Calculated properties

With DFT-r2SCAN, we obtain for Ni6BP2 (space group I4/mmm, No. 139) a magnetization M of 0.00 μB per atom.
With rev-vdW-DF2, we obtain for gallium monoxide (space group P-6m2, No. 187) a D_calc of 5.31 g/cm3 and an energy above the convex hull of competing phases of 148 meV per atom.
Calculations on Na2CeO3 (space group C2/c) with DFT-HSE06 yield a calculated energy band gap of 4.36 eV.
Calculations on Sr3SiO5 (space group P4/ncc) with an estimate of Ce³⁺'s light (r2SCAN+U ΔSCF and a learned potential's force constants) yield an estimated ΔE_Stokes(Ce³⁺) of 0.36 eV and an estimated FWHM of each of the two Ce³⁺ emission bands at 300 K of 243 meV.
With DFT-r2SCAN, we obtain for a (10-10)-oriented Mn2Au2OS3 surface (space group P-6m2, No. 187) a surface energy γ of 0.31 J m-2.
With DFT-r2SCAN, we obtain for Bi3Ge3O11 (space group Pn-3, No. 201) (remark: the magnetic order is undecided) a maximum magnetic moment on an individual atom of 0.06 μB, a μ_0M_s of 0.03 T and a magnitude of the spin polarisation P at the Fermi energy of 46 %.
Calculations on a (11-22)-oriented KXe34F surface (space group P-6m2, No. 187) with r2SCAN+rVV10 yield a surface energy γ of 0.05 J m-2.
With DFT-r2SCAN, we obtain for AlAs2O6 (space group P6_3, No. 173) a D_calc of 4.04 g/cm3, an energy above the convex hull of competing phases of -2 meV per atom and a cohesive energy E_c of 4.80 eV per atom.
With DFT-r2SCAN, we obtain for a (310)-oriented KTl3Cr2V2Cl10F2 surface (space group P1, No. 1) (remark: perhaps lowered by a distortion) a surface energy γ of 0.27 J m-2.
With r2SCAN+U, we obtain for a neutral O-site vacancy in nickel tantalate (space group P4_2/mnm, No. 136) a M_tot(with vacancy) − M_tot(pristine) of 0.00 μB.
With DFT-r2SCAN, we obtain for LiTa(BO3)2 (space group R-3) a magnetization M of 0.00 μB per atom.
With DFT-HSE06, we obtain for Li10Zn21Ga6TeO38 (space group P3) a calculated energy band gap of 2.81 eV.
Calculations on Sr2AgReO6 (space group P2_1/c, No. 14) with DFT-r2SCAN yield a bulk modulus of 101 GPa.
With DFT-r2SCAN, we obtain for CoNi2GeAs (space group Pnma) a cell volume per atom of 12.6 Å3/atom.
With DFT-r2SCAN, we obtain for SnNb3O6 (space group P6_3/mcm, No. 193) (NSP calculation) a cell volume per atom of 14.0 Å3/atom.
With DFT-r2SCAN, we obtain for CuW2N3 (space group P6_3/mmc, No. 194) an enthalpy of formation of -0.41 eV per atom.
With DFT-r2SCAN, we obtain for Co3Ni2Pt4 (space group C2/m) a magnetization M of 1.01 μB per atom.
Calculations on Tm2RhGe2 (space group C2/m, No. 12) with DFT-r2SCAN yield a bulk modulus of 110 GPa.
With DFT-r2SCAN, we obtain for a neutral Ag-site vacancy in AgGeSiP3 (space group Cm, No. 8) a M_tot(with vacancy) − M_tot(pristine) of 0.00 μB.
Calculations on MgZn3TeS3 (space group Cmc2_1, No. 36) with DFT-HSE06 yield a calculated energy band gap of 2.99 eV.
With DFT-r2SCAN, we obtain for Ti2CrSi6 (space group C222, No. 21) a modulus of rigidity of 139 GPa and a modulus of elasticity of 322 GPa.
With DFT-r2SCAN, we obtain for the (101) surface of Hg3ZnS4 (space group I-42m) a surface energy γ of 0.35 J m-2.
Calculations on β-gallium oxyhydroxide (space group Pmn2_1, No. 31) with DFT-HSE06 yield a calculated energy band gap of 5.20 eV. As measured, GaO(OH) (α, Pnma) has an optical gap of 5.27 eV (direct allowed transition, sol-gel dip-coated film on quartz, UV-VIS absorption).
With DFT-r2SCAN, we obtain for Li3Sb(OH)6Cl2 (space group R-3m, No. 166) a bulk modulus of 31 GPa.
Calculations on L12 Mn3Ge (space group Pm-3m) with DFT-r2SCAN yield an average vacancy-set energy of 1.21 eV.
With DFT-r2SCAN, we obtain for a (110)-oriented AgCd3O4 surface (space group Pm-3m, No. 221) a work function φ of 4.27 eV.
Calculations on CsRbBa3IrTa3O13 (space group Amm2, No. 38) with r2SCAN+rVV10 yield a cell volume per atom of 14.6 Å3/atom.
With DFT-PBEsol, we obtain for WNi12Sn2Te2 (space group Amm2, No. 38) a magnetization M of 0.00 μB per atom.
With DFT-r2SCAN, we obtain for SrFe7Sc15InS32 (space group Cm, No. 8) a cell volume per atom of 21.3 Å3/atom.
With DFT-r2SCAN, we obtain for a (01-12)-oriented calcium carbonate surface (space group R3m, No. 160) (remark: perhaps lowered by a distortion) a surface energy γ of 0.55 J m-2. In experiments on CaCO3 (R-3c), the surface energy is 0.23 J/m² (experimental).
With DFT-r2SCAN, we obtain for Ta27C26O (space group Fm-3m, No. 225) (NSP calculation) a calculated energy band gap of 0.00 eV.
With DFT-r2SCAN, we obtain for scandium(III) telluride (space group R-3m, No. 166) an electronic contribution to the dielectric constant from r2SCAN of 10.62.